Computed values

| crystal | space group | theory | cell volume per atom [Å^3/atom] |
|---|---|---|---|
| tantalum tungsten sulfide (TaW₂S₆) | #8 | r²SCAN+D3(BJ) | 18.3 |